DFT results

We ran r2SCAN on LaFe2In2B (P4/mmm, no. 123) and found that its ρ_calc is 7.923 g cm⁻³, its mean nearest-neighbour distance is 2.397 Å, its length of lattice vector a is 4.109 Å, its cell parameter along the c axis is 6.096 Å and its average distance from the Fe site to its 2 nearest neighbors is 2.055 Å.
When Li2ZnSiS4 (I-42m, no. 121) is calculated with r2SCAN, the ρ_calc is 2.562 g cm⁻³, the mean nearest-neighbour distance is 2.230 Å, the length of lattice vector a is 5.210 Å, the cell parameter along the c axis is 11.25 Å and the average distance from the Li site to its 4 nearest neighbors is 2.394 Å.
When TaReS2Se2 (P3m1) is calculated with r2SCAN+D3(BJ), the ρ_calc is 8.226 g cm⁻³, the mean nearest-neighbour distance is 2.463 Å, the length of lattice vector a is 3.350 Å, the cell parameter along the c axis is 12.24 Å and the average distance from the Re site to its 6 nearest neighbors is 2.450 Å.
When Zr2SSeTe2 (Imm2, no. 44) is calculated with PBEsol, the ρ_calc is 5.435 g cm⁻³, the mean nearest-neighbour distance is 2.657 Å, the length of lattice vector a is 3.652 Å, the lattice parameter b is 12.11 Å, the cell parameter along the c axis is 7.584 Å and the average distance from the Zr site to its 4 nearest neighbors is 2.656 Å.
When W3Ta2Mo7 (Immm, no. 71) is calculated with r2SCAN, the ρ_calc is 13.69 g cm⁻³, the mean nearest-neighbour distance is 2.738 Å, the length of lattice vector a is 4.495 Å, the lattice parameter b is 6.356 Å, the cell parameter along the c axis is 13.46 Å and the average distance from Mo to its 8 nearest neighbors is 2.749 Å.
When Ba2CuZnAl2 (P-6m2, no. 187) is calculated with r2SCAN, the ρ_calc is 4.376 g cm⁻³, the mean nearest-neighbour distance is 2.884 Å, the length of lattice vector a is 4.375 Å, the cell parameter along the c axis is 10.48 Å and the average distance from the Al site to its 3 nearest neighbors is 2.526 Å.
When Ta8Co3C (P422) is calculated with r2SCAN, the ρ_calc is 15.36 g cm⁻³, the mean nearest-neighbour distance is 2.502 Å, the length of lattice vector a is 5.971 Å, the cell parameter along the c axis is 4.961 Å and the average distance from the Co site to its 10 nearest neighbors is 2.553 Å.
When Nb2Se (P4/nmm, no. 129) is calculated with r2SCAN+D3(BJ), the ρ_calc is 7.821 g cm⁻³, the mean nearest-neighbour distance is 2.710 Å, the length of lattice vector a is 3.382 Å, the cell parameter along the c axis is 9.833 Å and the average distance from the Nb site to its first coordination shell is 3.017 Å.
When TaPdNi2Ge2 (P4mm, no. 99) is calculated with r2SCAN, the ρ_calc is 10.90 g cm⁻³, the mean nearest-neighbour distance is 2.446 Å, the length of lattice vector a is 3.652 Å, the cell parameter along the c axis is 6.284 Å and the average distance from the Ta site to its 9 nearest neighbors is 2.714 Å.
We ran r2SCAN on SrMgAl4 (P6/mmm) (+1% uniaxial strain along [11-20]) (remark: doubtful: the k-mesh, or the interpolation on it, may be too coarse) and found that its ρ_calc is 2.704 g cm⁻³, its mean nearest-neighbour distance is 2.848 Å, its minimum first-shell distance around Sr is 3.443 Å and its average strain perpendicular to the loading direction is -0.378 %.
We ran r2SCAN on CaZr2Ru2 (I4/mmm, no. 139) and found that its ρ_calc is 6.402 g cm⁻³, its mean nearest-neighbour distance is 2.770 Å, its length of lattice vector a is 4.430 Å, its cell parameter along the c axis is 11.23 Å and its average distance from the Ru site to its 5 nearest neighbors is 2.665 Å.
When normal spinel Zn2SnO4 is calculated with r2SCAN, the ρ_calc is 6.458 g cm⁻³, the mean nearest-neighbour distance is 2.011 Å, the length of lattice vector a is 8.639 Å and the average distance from the Sn site to its 4 nearest neighbors is 1.974 Å. Experimentally, it has a density of 6.393 g/cm³ (spinel, X-ray density) and a = 8.7 Å (spinel).
We ran HSE06 on KAgO2 (C2/c, no. 15) and found that its ρ_calc is 3.697 g cm⁻³, its mean nearest-neighbour distance is 2.168 Å, its length of lattice vector a is 6.811 Å, its lattice parameter b is 8.656 Å, its cell parameter along the c axis is 5.788 Å and its lattice angle β of the conventional cell is 109.6 deg.
We ran r2SCAN on In2GaAuO6 (P-1, no. 2) and found that its ρ_calc is 8.507 g cm⁻³, its mean nearest-neighbour distance is 2.011 Å, its length of lattice vector a is 3.235 Å, its lattice parameter b is 5.326 Å, its cell parameter along the c axis is 6.859 Å and its average distance from the Ga site to its 6 nearest neighbors is 2.040 Å.
When K2TiH6 (P-62m, no. 189) is calculated with r2SCAN, the ρ_calc is 2.141 g cm⁻³, the mean nearest-neighbour distance is 2.037 Å, the length of lattice vector a is 6.185 Å, the cell parameter along the c axis is 3.093 Å and the average distance from the Ti site to its 9 nearest neighbors is 1.895 Å.
We ran r2SCAN+D3(BJ) on InP (P4/nmm) and found that its ρ_calc is 5.484 g cm⁻³, its mean nearest-neighbour distance is 2.664 Å, its length of lattice vector a is 4.525 Å, its cell parameter along the c axis is 4.312 Å and its average distance from the P site to its 4 nearest neighbors is 2.664 Å. Experiment gives InP (F-43m) a density of 4.79 g/cm³ (theoretical density).